Computed values

| crystal | space group | system | method | remark | result | experimental value |
|---|---|---|---|---|---|---|
| In2GaAlSb4 | R3m | - | PBEsol | - | volume per atom 32 Å^3/atom | - |
| Co4HfNbSi4 | Cmmm | - | MACE-MPA-0 (machine-learned potential) | - | volume per atom 13 Å^3/atom | - |
| YSi2TaO8 | I-4m2 | +2% uniaxial strain along [100], other dimensions held | SevenNet-l3i5 (machine-learned potential) | - | strain-induced change in total energy 5.024 meV per atom; uniaxial stress σ (positive in tension) 6.759 GPa | - |
| SnSiO4 | C2 | - | PBE | - | bulk modulus K 27 GPa | - |
| ordered In0.5Ga0.5Se | - | 2D form | WC | doubtful | ionization potential (IP) 6.0 eV | - |
| Ba4MnOs2O12 | R3m | - | PBE+U | - | formation energy from the elements -2.4 eV atom⁻¹ | - |
| Hg4SSeTe2 | P3m1 | - | PBE | - | frequency of the lowest Γ-point optical mode (negative values denote imaginary frequencies) 14.95 cm^-1 | - |
| 3R-WSe2 | R3m | - | rVV10 | - | frequency of the lowest Γ-point optical mode (negative values denote imaginary frequencies) 164.0 cm^-1 | - |
| BaCuGaP2 | I-4m2 | uniaxial [100] strain of +1%, laterally clamped | PBEsol | doubtful | density of electronic states g(E) within roughly 0.2 eV on either side of the Fermi level 0.117 states/eV per atom; uniaxial stress σ (positive in tension) 1.385 GPa | - |
| ordered In0.4Ga0.6Sb | I-4m2 | (001)-plane biaxial strain: +2.4% | PBEsol | - | (001) out-of-plane strain -2.473 % | - |
| ordered GaSe0.5S0.5 | P3m1 | - | r2SCAN+D3(BJ) | - | calculated min. direct gap 1.694 eV | - |
| MgSiN2 (magnesium silicon nitride) | P3m1 | - | revPBE | - | volume per atom 11 Å^3/atom | - |
| ordered Sn0.5Ge0.5Se | Pmc2_1 | - | GW (G0W0 from PBEsol) | - | calculated min. direct gap 1.233 eV | - |
| BeZn4Te5 | I-4m2 | - | PBE | - | formation energy from the elements -0.4 eV atom⁻¹ | - |
| ZrWSn2Se4S4 | C2/m | (100)-plane biaxial strain: +0.75% | revPBE | doubtful: the average over energy may be far from the value at the Fermi level itself, and can even change the other way | density of electronic states g(E) within roughly 0.4 eV on either side of the Fermi level 0.466 states/eV per atom | - |
| ZnHgSeTe | R3m | - | PBE | - | bulk modulus K 41 GPa | - |
| YAl3O6 | Pm | - | rSCAN | - | calculated bandgap energy 4.0 eV | - |
| Hf2SiN4 | Fd-3m | - | PBEsol | - | frequency of the lowest Γ-point optical mode (negative values denote imaginary frequencies) 26.56 cm^-1 | - |
| chalcopyrite cadmium tin phosphide | - | - | optB86b-vdW | doubtful: it includes the strain energy of another functional's geometry | formation energy from the elements -0.1 eV atom⁻¹ | formation enthalpy -89.8 kJ/mol |
| Ag2Nb3S6Te | Amm2 | - | PBEsol | - | formation energy from the elements -0.9 eV atom⁻¹ | - |
| MnCoSn2O6 | R3 | ε_biax = -3.6% in the (0001) plane, all other strains zero | PBEsol | - | average nearest-neighbour interatomic distance 1.991 angstrom; shortest bond length from O to its first coordination sphere 1.968 angstrom; largest O–ligand distance in the first coordination shell 2.177 angstrom | - |
| Zr5Al2C3 | R-3m | under uniaxial strain of -0.8% in the [0001] direction | PET-OMAD-S (machine-learned potential) | - | strain-induced change in total energy 0.485 meV per atom; uniaxial stress σ (positive in tension) -1.234 GPa | - |
| Hf2GeSiO8 | Cmmm | - | PBE | - | electron effective mass 0.41 m_e | - |
| Al2InN3 | Immm | - | PBE | - | frequency of the lowest Γ-point optical mode (negative values denote imaginary frequencies) -99.77 cm^-1; average ε_∞ 6.590; directionally averaged long-wavelength refractive index 2.567 | - |